DFT results

Calculations on the V<sub>In</sub><sup>0</sup> defect (site 1 of 4) in CaIn<sub>9</sub>La<sub>2</sub> (P4/mmm, #123) (24-atom simulation cell) with r2SCAN meta-GGA yield a DOS within ~0.4 eV of E<sub>F</sub> of 0.476 states/eV per atom.

With r²SCAN-L, we obtain for a neutral H interstitial in IrAl5 (I4/mcm) (24-atom cell) a DOS within ~0.4 eV of E<sub>F</sub> of 0.260 states/eV per atom.

With r2SCAN meta-GGA, we obtain for NTaV (P3m1, #156) a DOS within ~0.4 eV of E<sub>F</sub> of 0.522 states/eV per atom.

Calculations on the V<sub>Ge</sub><sup>0</sup> defect (5-fold site) in ordered SrPd<sub>2</sub>Ge<sub>1.5</sub>Si<sub>0.5</sub> (P-4m2, #115) (30-atom simulation cell) with HSE06 hybrid DFT yield a DOS within ~0.4 eV of E<sub>F</sub> of 0.349 states/eV per atom.

Calculations on CaPd<sub>4</sub>Sb<sub>3</sub>Sr<sub>2</sub> (C222, #21) with r²SCAN-L yield a DOS within ~0.4 eV of E<sub>F</sub> of 0.456 states/eV per atom.

With WC, we obtain for Mn2PdPtTe8 (C2/m) a DOS within ~0.4 eV of E<sub>F</sub> of 0.528 states/eV per atom, an electron spin polarization in an energy window around E<sub>F</sub> of -15.73 % and a maximum atom-resolved spin moment of 2.866 μB.

Calculations on a neutral S-on-V antisite (14-fold site) in V2S (P4/nmm) (24-atom cell) with HISS yield a DOS within ~0.4 eV of E<sub>F</sub> of 0.456 states/eV per atom.

Calculations on the V<sub>Rh</sub><sup>0</sup> defect in Cr<sub>2</sub>NRh (P-6m2, #187) (36-atom simulation cell) with SOGGA yield a DOS within ~0.4 eV of E<sub>F</sub> of 0.971 states/eV per atom.

Calculations on NbTi2Se6 (C2/m) with r²SCAN+SOC yield a DOS within ~0.4 eV of E<sub>F</sub> of 0.441 states/eV per atom.

Calculations on FePt2Sn4 (P-1) with HSE06 hybrid DFT yield a DOS within ~0.4 eV of E<sub>F</sub> of 0.261 states/eV per atom and a maximum atom-resolved spin moment of 3.233 μB.

Calculations on Ru6RhAl7 (P4/mmm) with DFT (PBEsol) yield a DOS within ~0.4 eV of E<sub>F</sub> of 0.690 states/eV per atom, a Hill-averaged shear modulus G<sub>H</sub> of 115.8 GPa, a Young's modulus (Voigt–Reuss–Hill average) of 295.3 GPa, a c<sub>11</sub> of 344.3 GPa, a c<sub>12</sub> of 156.0 GPa and a c<sub>13</sub> of 155.3 GPa.

With DFT (PBEsol), we obtain for Ga<sub>2</sub>Ru<sub>8</sub>TaZr<sub>5</sub> (P2/m, #10) a DOS within ~0.4 eV of E<sub>F</sub> of 0.288 states/eV per atom and an energy of mixing ΔE<sub>mix</sub> (reference states: Zr<sub>3</sub>Ru<sub>4</sub>Ga and Ta<sub>3</sub>Ru<sub>4</sub>Ga, both in space group R-3m) of -30.09 meV atom⁻¹.

Calculations on a neutral Al vacancy in Hf3Rh2NiInAl2 (Cm) (27-atom cell) with HSE06 hybrid DFT yield a DOS within ~0.4 eV of E<sub>F</sub> of 0.385 states/eV per atom.

With DFT (PBEsol), we obtain for InO<sub>2</sub>Ti<sub>4</sub>Zn (P-6m2, #187) a DOS within ~0.4 eV of E<sub>F</sub> of 0.648 states/eV per atom.

Calculations on the V<sub>Ni</sub><sup>0</sup> defect (site 2 of 3) in Fe<sub>4</sub>Ni<sub>5</sub>Pd (Pmmm, #47) (40-atom simulation cell) with r²SCAN+rVV10 yield a DOS within ~0.4 eV of E<sub>F</sub> of 0.680 states/eV per atom, an electron spin polarization in an energy window around E<sub>F</sub> of -58.46 %, a M<sub>tot</sub> per cell of 61.36 μB and a maximum atom-resolved spin moment of 3.127 μB.

With AM05, we obtain for the V<sub>Ge</sub><sup>0</sup> defect (site 2 of 3) in Au<sub>3</sub>Ge<sub>4</sub>La<sub>2</sub>Ni (P-4m2, #115) (30-atom simulation cell) a DOS within ~0.4 eV of E<sub>F</sub> of 0.525 states/eV per atom.